{"compound": "a-InGaZnO (In:Ga:Zn = 2:3:1)", "system": "O atom (bonded to 3 Ga; 2.50 Å from the defect) at an O vacancy holding one H (charge +1; as H on metal; the missing O was bonded to 2 Ga and 1 Zn; nearest metals Ga at 1.7 Å, Zn at 2.2 Å, Ga at 2.2 Å, Zn at 2.8 Å and Ga at 3.2 Å)", "method": "HSE06 on r2SCAN geometries", "remark": "such values missed their lab check; a learned potential made the glass; includes a lasting rearrangement of the glass", "quadrupole coupling C_Q of ¹⁷O [MHz]": 6.42}
{"compound": "amorphous Ga-Zn oxide (Ga:Zn = 5:1)", "system": "O atom (neighbours Ga at 1.88 Å (which has 5 O), Ga at 1.93 Å (4 O), Ga at 1.94 Å (4 O); 2.35 Å from the defect) at interstitial H (charge -1; as H on metal; nearest metals Ga at 1.7 Å, Ga at 1.9 Å, Ga at 2.7 Å, Ga at 3.3 Å and Ga at 3.4 Å)", "method": "HSE06 on r2SCAN geometries", "remark": "such values missed their lab check; a learned potential made the glass; usually not the lowest form at this charge", "quadrupole coupling C_Q of ¹⁷O [MHz]": 4.87, "field-gradient asymmetry η": 0.29}
{"compound": "Ga-Zn-O in the amorphous phase (Ga:Zn at. ratio 2:1)", "system": "O atom (bonded to 1 Ga and 2 Zn; 2.90 Å from the defect) at interstitial H (charge -1; as a hydroxyl; nearest metals Ga at 2.5 Å, Zn at 2.5 Å, Zn at 2.5 Å, Zn at 2.6 Å and Ga at 2.7 Å)", "method": "HSE06 on r2SCAN geometries", "remark": "such values missed their lab check; a learned potential made the glass; metals trap two of the electrons; includes a lasting rearrangement of the glass", "quadrupole coupling C_Q of ¹⁷O [MHz]": 4.17}
{"compound": "amorphous In-Zn oxide (In:Zn = 2:1)", "system": "O atom (bonded to 3 In and 1 Zn; 3.33 Å from the defect) at an O vacancy holding one H (charge +1; as H on metal; the missing O was bonded to 3 In; nearest metals In at 2.1 Å, In at 2.2 Å, In at 2.5 Å, Zn at 3.1 Å and Zn at 3.1 Å)", "method": "HSE06 on r2SCAN geometries", "remark": "such values missed their lab check; a learned potential made the glass", "quadrupole coupling C_Q of ¹⁷O [MHz]": 3.33}
{"compound": "In-Ga-O in the amorphous phase (In:Ga at. ratio 1:1)", "system": "O atom (bonded to 1 In and 2 Ga; to 2 In and 2 Ga without the defect; 2.54 Å from the defect) at an O vacancy holding two H (charge 0; as two H on metals; the missing O was bonded to 3 In and 1 Ga; nearest metals In at 1.9 Å, In at 2.1 Å, Ga at 2.4 Å, In at 2.5 Å and In at 3.9 Å)", "method": "HSE06 on r2SCAN geometries", "remark": "such values missed their lab check; a learned potential made the glass", "quadrupole coupling C_Q of ¹⁷O [MHz]": -4.17}
{"compound": "Ga-Zn-O in the amorphous phase (Ga:Zn at. ratio 1:1)", "system": "O atom (bonded to 2 Ga and 1 Zn; to 2 Ga and 2 Zn without the defect; 3.40 Å from the defect) at interstitial H (charge -1; as H on metal; nearest metals Zn at 1.6 Å, Zn at 2.2 Å, Zn at 2.4 Å, Zn at 2.8 Å and Ga at 2.8 Å)", "method": "LAK on r2SCAN geometries", "remark": "such values missed their lab check; a learned potential made the glass; usually not the lowest form at this charge; includes a lasting rearrangement of the glass", "quadrupole coupling C_Q of ¹⁷O [MHz]": 4.09}
{"compound": "amorphous In-Zn oxide (In:Zn = 5:1)", "system": "O atom (bonded to 2 In and 1 Zn; to 3 In and 1 Zn without the defect; 3.52 Å from the defect) at interstitial H (charge +1; as a hydroxyl; nearest metals Zn at 2.4 Å, In at 2.6 Å, In at 2.7 Å, In at 3.0 Å and In at 3.1 Å)", "method": "LAK on r2SCAN geometries", "remark": "such values missed their lab check; a learned potential made the glass", "quadrupole coupling C_Q of ¹⁷O [MHz]": 3.57}
{"compound": "Ga-Zn-O in the amorphous phase (Ga:Zn at. ratio 1:5)", "system": "O atom (bonded to 4 Zn; 2.71 Å from the defect) at interstitial H (charge -1; as H on metal; nearest metals Zn at 1.6 Å, Zn at 1.8 Å, Zn at 3.1 Å, Zn at 3.2 Å and Ga at 3.3 Å)", "method": "r2SCAN meta-GGA", "remark": "such values missed their lab check; a learned potential made the glass; usually not the lowest form at this charge", "quadrupole coupling C_Q of ¹⁷O [MHz]": -1.92, "field-gradient asymmetry η": 0.64}
{"compound": "In-Ga-O in the amorphous phase (In:Ga at. ratio 1:5)", "system": "O atom (bonded to 3 Ga; 3.76 Å from the defect) at an O vacancy (charge 0; the missing O was bonded to 4 Ga; nearest metals Ga at 1.9 Å, Ga at 1.9 Å, Ga at 2.4 Å, Ga at 2.8 Å and Ga at 3.1 Å)", "method": "LAK on r2SCAN geometries", "remark": "such values missed their lab check; a learned potential made the glass; includes a lasting rearrangement of the glass", "quadrupole coupling C_Q of ¹⁷O [MHz]": 4.24}
{"compound": "amorphous In-Ga oxide (In:Ga = 1:2)", "system": "O atom (bonded to 2 In and 2 Ga at 1.86 to 2.19 Å), defect-free, quenched sample 7", "method": "r2SCAN with semicore states", "remark": "such values missed their lab check; a learned potential made the glass", "quadrupole coupling C_Q of ¹⁷O [MHz]": -1.55}
{"compound": "In-Ga-O in the amorphous phase (In:Ga at. ratio 2:1)", "system": "O atom (bonded to 2 In and 2 Ga; 2.66 Å from the defect) at an O vacancy holding one H (charge +1; as H on metal; the missing O was bonded to 2 In and 1 Ga; nearest metals In at 1.9 Å, Ga at 2.0 Å, In at 2.5 Å, In at 3.4 Å and In at 3.4 Å)", "method": "r2SCAN meta-GGA", "remark": "such values missed their lab check; a learned potential made the glass", "quadrupole coupling C_Q of ¹⁷O [MHz]": 1.74, "field-gradient asymmetry η": 0.69}
{"compound": "a-InGaZnO (In:Ga:Zn = 2:1:3)", "system": "O atom (bonded to 2 In and 2 Zn; 2.44 Å from the defect) at an O vacancy with one H 2.6 Å away (charge -1; as H on metal; the missing O was bonded to 3 In and 1 Zn; the metals nearest to the vacant site are In at 1.8 Å, Zn at 2.3 Å, In at 2.3 Å, In at 2.6 Å and Zn at 2.8 Å)", "method": "LAK on r2SCAN geometries", "remark": "such values missed their lab check; a learned potential made the glass; it may ionize in a larger cell; metals trap two of the electrons, and in HSE06 such forms are almost never as stable as charge +1", "quadrupole coupling C_Q of ¹⁷O [MHz]": 2.88}
{"compound": "a-InGaZnO (In:Ga:Zn = 1:4:1)", "system": "O atom (bonded to 2 In and 1 Ga at 1.91 to 2.16 Å), no defects, quench #4", "method": "LAK on r2SCAN geometries", "remark": "such values missed their lab check; a learned potential made the glass", "quadrupole coupling C_Q of ¹⁷O [MHz]": 3.54}
{"compound": "amorphous In-Zn oxide (In:Zn = 1:2)", "system": "O atom (bonded to 3 In and 1 Zn; 3.78 Å from the defect) at an O vacancy (charge +2; the missing O was bonded to 2 In and 2 Zn; nearest metals Zn at 2.1 Å, Zn at 2.3 Å, In at 2.4 Å, In at 2.4 Å and Zn at 2.8 Å)", "method": "LAK on r2SCAN geometries", "remark": "such values missed their lab check; a learned potential made the glass; includes a lasting rearrangement of the glass; the sign means little, as η is near 1", "quadrupole coupling C_Q of ¹⁷O [MHz]": -2.55}